When Ge (Fd-3m) is measured, the Poisson's ratio is 0.28, the microindentation hardness is 7.644 GPa, the longitudinal speed of sound is 5.4 km/s, the transverse speed of sound is 3.2 km/s (cubic) and the Debye temperature is 375 K (single crystal, from elastic constants, measured elastic constants). With r2SCAN meta-GGA, we obtain for alpha-germanium a Poisson's ratio (Hill average) of 0.196, a Vickers hardness (empirical estimate) of 8.168 GPa, a longitudinal speed of sound in a polycrystal of 5.209 km/s, a transverse speed of sound in a polycrystal of 3.203 km/s and an elastic Debye temperature of 370.7 K.